| Crystal | Symmetry | Functional | Polycrystalline shear wave velocity [km/s] | Debye temperature (elastic) [K] |
|---|---|---|---|---|
| YSc₃CNS₂ | C2/m | PET-OMat-S (machine-learned potential) | 4.535 | 595.0 |
| Ca₂NbN₃ | C2/c | DFT-PBEsol | 3.628 | 489.2 |
| ScMo₂Al₂In₂ | Imm2 | DFT-r2SCAN | 3.282 | 412.7 |
| NbCo₃NiAg | R3m | DFT-PBEsol | 3.229 | 466.0 |
| CrGeO₄ | I4₁md | DFT-PBEsol | 4.818 | 758.0 |
| Cu₂I₄BrCl | Pm | DFT-r2SCAN | 1.381 | 144.7 |
| W2AlInO8 | C2/c | CHGNet 0.3.0 (machine-learned potential) | 2.772 | 408.4 |
| TaNb₅Ga₂N₂ | Amm2 | DFT-r2SCAN | 3.301 | 450.6 |
| Ta3Mn3Co3Al2Ga | Imm2 | MACE-MPA-0 (machine-learned potential) | 3.017 | 424.9 |
| SrCaIr₃Rh | R3m | PET-MAD-S 1.6 (machine-learned potential) | 2.101 | 266.1 |
| Sr₆N₂BiSb | Fm3̄m | DFT-PBEsol | 2.757 | 299.5 |
| Al₃GaNPAs₂ | Cm | DFT-r2SCAN | 3.875 | 484.8 |
| CuHg2GaTeS3 | Cm | SevenNet-0 (machine-learned potential) | 1.506 | 172.7 |
| CsRbBr₂F₂ | Cmcm | DFT-PBEsol | 1.381 | 151.4 |
| CaMgGe₄O₁₀ | Pmc2₁ | rigid-ion Morse (force field) | 3.940 | 594.2 |
| MnFe₄PtNi₄ | P4mm | DFT-PBEsol | 3.244 | 478.5 |
| Ta₈VCr₃Fe₄ | P4/mmm | PET-OMat-S (machine-learned potential) | 2.454 | 335.3 |
| La₃Au₃As₂PH₃ | R3 | PET-OMat-S+D3(BJ) (machine-learned potential) | 2.229 | 283.0 |
| Mg₆SeS₂Te₃ | P31m | DFT-PBEsol | 2.015 | 221.9 |
| IrCo₈ | I4/mmm | DFT-PBEsol | 3.285 | 491.7 |
| Au₄Cu₂Li₃ | C2/m | DFT-PBEsol | 1.710 | 235.2 |
| MgPb₃TeS₂Se | P1 | MACE-MPA-0 (machine-learned potential) | 1.451 | 156.7 |
| MgZn₂V₂O₈ | C2/m | DFT-r2SCAN | 3.611 | 540.5 |
| Ba₂SrCaBi₂ | P4̄m2 | DFT-PBEsol | 1.301 | 127.7 |
| K₂Na₂ZnCd₃Bi₂Sb₂ | Cm | PET-OMat-S (machine-learned potential) | 1.400 | 146.4 |
| Zn₂GaNO₂ | Cmc2₁ | DFT-PBEsol | 3.134 | 461.4 |
| Ti3Fe5RuSi2Ge | Cm | PET-OMat-S+D3(BJ) (machine-learned potential) | 4.357 | 634.9 |
| Mn₃CrAl₄B₄ | Cm | PET-OMat-S (machine-learned potential) | 3.144 | 471.6 |
| Ba₅SrZrO₈ | Immm | SevenNet-l3i5 (machine-learned potential) | 2.788 | 334.4 |
| NaSr₂Pb₂B₃N₆ | Fmmm | DFT-HSE06 | 2.721 | 362.6 |
| FrZnI₃ | Cmc2₁ | DFT-PBEsol | 0.911 | 86.46 |
| Nb₃V₅Pd | Imm2 | MACE-MPA-0 (machine-learned potential) | 2.230 | 303.2 |